Simulation summary

Li11Ta3O9F4 (space group Cm, monoclinic)
functional: r²SCAN+rVV10
average volume per atom: 9.1 Å^3/atom

BiI2Cl (space group C2/m)
functional: r²SCAN+D4
net magnetic moment μ: 0.00 μB per atom

LiScIrSn (space group F-43m)
functional: GGA-PBEsol
logarithmic average phonon frequency ω_log: 16.3 meV
clean-limit London penetration depth: 55 nm
clean-limit coherence length: 1647 nm
electron–phonon coupling constant times mean square phonon energy: 179 meV²

AgBiSeCl2 (space group Cmcm, orthorhombic)
functional: r²SCAN+rVV10
calculated band gap: 1.34 eV

Sc4N3S (space group R-3m)
functional: r²SCAN
phonon-limited resistivity at 300 K along the most conductive direction (r2SCAN): 13.58 micro-ohm cm
resistivity anisotropy ρ_max/ρ_min (r2SCAN): 8.8
phonon-limited resistivity at 77 K from the Ziman formula (r2SCAN): 0.69 micro-ohm cm
r2SCAN relative temperature coefficient of the electron-phonon resistivity, d(ln ρ)/dT, at 300 K: 0.495 % per K
r2SCAN Drude scattering time τ at 300 K: 22.4 fs
Drude plasma frequency calculated with r2SCAN: 3.37 eV

NaCl-type DyS
functional: r²SCAN
shear modulus μ: 49 GPa
tensile modulus: 128 GPa

YbCd2 (space group P63/mmc)
functional: linear response in PBEsol
electron-phonon coupling constant λ: 0.21

Sc2TcAg2 (space group I4/mmm, tetragonal), pair: Ag Tc
functional: PET-MAD scaled to r²SCAN, in a cluster expansion on structures that the potential relaxed and DFT didn't
degree of antisite disorder at T = 1000 K from an ML-potential cluster expansion rescaled to DFT: 0.0 %
E_ord (MLIP-CE, scaled to DFT): 152 meV per atom

Li2CdTl (space group Fm-3m)
functional: r²SCAN
net magnetic moment μ: 0.00 μB per atom

Ta5SnH4 (space group P-4m2, tetragonal)
functional: a learned potential
energy of the lowest competing structure found in a search relative to this crystal (both relaxed with a machine-learning potential, not DFT): -29 meV per atom

RbCu4S3 (space group P4/mmm, tetragonal)
functional: r²SCAN
Drude plasma frequency calculated with r2SCAN: 2.14 eV
line resistivity at 8 nm linewidth and 300 K (square cross-section, r2SCAN): 85.0 micro-ohm cm
phonon-limited resistivity at 77 K from the Ziman formula (r2SCAN): 16.90 micro-ohm cm
r2SCAN relative temperature coefficient of the electron-phonon resistivity, d(ln ρ)/dT, at 300 K: 0.352 % per K
r2SCAN Drude scattering time τ at 300 K: 12.4 fs
maximum-to-minimum directional resistivity ratio: 8.64

NaLiCo2S4 (space group P-3m1, trigonal)
functional: r²SCANh
net magnetic moment μ: 0.00 μB per atom

TiNb2CN2 (space group P-3m1)
functional: r²SCAN
average volume per atom: 10.5 Å^3/atom

ScMg4 (space group R-3m, rhombohedral)
functional: PBEsol with the coupling to phonons
γ: 10.20 mJ/(mol K²)

K2AgVS4 (space group Fddd, orthorhombic)
functional: the Bethe-Salpeter equation (on r²SCAN's bands)
lowest singlet exciton binding energy from the Bethe–Salpeter equation: 0.949 eV
energy of the first bright exciton relative to the lowest singlet exciton: 269 meV
energy of the first non-dark singlet exciton relative to the lowest singlet: 235 meV
total oscillator strength of the first bright excitonic transition: 0.12 per nm³
oscillator strength of the first bright exciton along its strongest polarization direction: 0.4 per nm³
exciton singlet–triplet splitting: 148.3 meV

Ba3NbAs3O (space group Pnma, orthorhombic)
functional: r²SCAN+rVV10
ΔH_f: -1.69 eV/atom